DFT results

At the transition-state theory on r²SCAN+rVV10 level, the reaction Ru(EtCp)* + H2 → RuH(EtCp)* + H* (with that H on an atom that held the fragment) on methylated amorphous SiO2 (a model of SiOCH), with 2.8 Si-CH3 and 1.4 OH per nm², carrying the product of O-H* + Ru(EtCp)(dmpd) → O-Ru(EtCp)* + Hdmpd (10 Pa gas pressure, 1.45 nm² cell) (remark: not checked against measurements; one patch of a glass that a learned potential made; the precursor's own reaction is doubtful; the slab may have a lower form) shows an Arrhenius E$_{a}$ of the reaction from the adsorbed state at 250 °C of 0.91 eV, a log10 of the pre-exponential factor for the reaction from the adsorbed state in s⁻¹ at 250 °C of 13.1, a log10 k$_{fwd}$ (k$_{fwd}$ in s⁻¹, adsorbed reactant) at 250 °C of 4.4 and a lg(r$_{f}$ / s⁻¹) per site, reverse reaction excluded, T = 250 °C of -1.9. At the transition-state theory on rev-vdW-DF2//r²SCAN+rVV10 level, the reaction N-H* + MoCl5 → N-MoCl4* + HCl on amorphous Si$_{3}$N$_{4}$ with F and NH surface densities of 4.3 and 4.3 nm⁻², respectively (10 Pa gas pressure, 1.16 nm² cell) (remark: this method missed its lab check on sticking probabilities; its edge-sharing tetrahedra may be unusually reactive; one patch of a glass that a learned potential made; the slab has a lower form) shows an Arrhenius E$_{a}$ of the reaction from the adsorbed state at 250 °C of 0.73 eV, a log10 k$_{fwd}$ (k$_{fwd}$ in s⁻¹, adsorbed reactant) at 250 °C of 6.0, a log10 of the back-reaction rate constant in s⁻¹ at 250 °C of 4.4 and a log10 of the reactive sticking probability at 250 °C of -4.8. According to transition-state theory on rev-vdW-DF2//r²SCAN+rVV10, the reaction MoCl5 → MoCl4* + Cl* at a full inhibitor layer of trimethylamine (bound by NMe3 → C3H8N* + ½ H2; 3.3 per nm²) on clean Mo(110) (10 Pa gas pressure, 1.54 nm² cell) (remark: not checked against measurements; the inhibitors move aside, over an unknown barrier; with estimated vibrations) has an Arrhenius E$_{a}$ of the reaction from the adsorbed state at 400 °C of 0.10 eV, a log10 k$_{fwd}$ (k$_{fwd}$ in s⁻¹, adsorbed reactant) at 400 °C of 12.5, a log10 of the back-reaction rate constant in s⁻¹ at 400 °C of 11.0 and a lg(r$_{f}$ / s⁻¹) per site, reverse reaction excluded, T = 400 °C of 4.1. According to transition-state theory on r²SCAN+rVV10, the reaction [C4H7O]* + Ru(chd)(CO)3 → [C4H7O]Ru(chd)(CO)2* + CO (Ru(chd)(CO)3 = tricarbonyl(1,3-cyclohexadiene)ruthenium) at a full inhibitor layer of butanal (bound by butanal → C4H7O* + ½ H2; 5.6 per nm²) on bare TiN(100) (1.78 nm² cell, gas at 10 Pa) (remark: not checked against measurements; from a constrained structure, not a true saddle; its electronic state is in doubt; with estimated vibrations) has an Arrhenius E$_{a}$ of the reaction from the adsorbed state at 250 °C of 4.82 eV, a log10 of the pre-exponential factor for the reaction from the adsorbed state in s⁻¹ at 250 °C of 11.3 and a log10 k$_{fwd}$ (k$_{fwd}$ in s⁻¹, adsorbed reactant) at 250 °C of -35.1.